Calculated properties

Compound & Space group & Case & Functional & Remark & Result \\
\hline
LiNbCoAl & F-43m & - & DFT (r2SCAN) & - & Voigt–Reuss–Hill shear modulus 101.9 GPa; Young's modulus E in the Hill approximation 250.6 GPa; C11 267.6 GPa; C12 98.46 GPa; C44 115.4 GPa; Hill-averaged Poisson ratio 0.230 \\
VIr2Al8 & Immm & (001) surface, 11.1 Å film & DFT-LDA & doubtful: it includes the strain energy of another functional's geometry & surface energy 2.34 J/m² \\
K2AgCuF6 & I4/mmm & neutral He interstitial, 30-atom cell & hybrid DFT (HSE06) & - & N(E) within ~0.4 eV of E_F 0.215 states/eV per atom \\
Mo4W5Nb & P4/mmm & (110) facet, film thickness 4.5 Å & HISS & - & calculated bandgap energy 0.00 eV \\
In3Zn3Zr2 & Pmmm & - & DFT-LDA & - & N(E) within ~0.4 eV of E_F 0.293 states/eV per atom \\
Y2Se2Te & Immm & (010) surface, 8.4 Å film & SCAN+rVV10 & doubtful: it includes the strain energy of another functional's geometry & surface energy 0.50 J/m² \\
Ni3PtGeSi3 & R3 & V_Si^{×}, 32-atom host supercell, chemical potentials taken from the elemental phases & hybrid DFT (HSE06) & doubtful: it includes the strain energy of another functional's geometry & formation enthalpy -1.26 eV \\
PdCaBN & P4/nmm & S_N, 1 out of 8 & DFT (r2SCAN) & - & a 3.778 Å; lattice constant c 7.741 Å; mean shortest interatomic distance from the doping site 1.887 Å; change in average atomic volume 2.677 % \\
PtSnS3Te & Cm & Te_Sn^{×} (site 2 of 2), 24-atom host supercell, chemical potentials taken from the elemental phases & rVV10 & - & formation enthalpy 1.45 eV \\
NiBaGe2 & R-3m & (11-20) facet, film thickness 8.1 Å & HSEsol+SOC & - & work function φ 3.19 eV \\
cubic perovskite MoBaO3 & - & Se_Mo, 1 out of 8 & DFT (r2SCAN) & doubtful: the cell's symmetry or starting geometry may have kept it from a lower structure & mean dopant-site bond length (CN = 6) 2.023 Å \\
Hf8C5N3 & R-3m & V_Hf^{×} (next to 3 C and 3 N), 32-atom host supercell, chemical potentials taken from the elemental phases & DFT (PBEsol) & - & formation enthalpy 6.20 eV \\
Zn13Ni & C2/m & - & DFT (PBEsol) & - & volume per atom 13.7 Å³/atom \\
V2InYO8 & I-4m2 & (100) facet, film thickness 10.5 Å & HISS & - & calculated bandgap energy 4.98 eV \\
Be2MgTe3 & Cc & Ga_Be (site 1 of 2), 1 out of 12 & DFT (r2SCAN) & - & a 7.272 Å; lattice parameter b 12.72 Å; lattice constant c 7.319 Å; mean dopant-site bond length (CN = 4) 2.769 Å; change in average atomic volume 2.301 % \\
Co2Al3 & P-3m1 & - & DFT (r2SCAN) & - & volume per atom 13.3 Å³/atom \\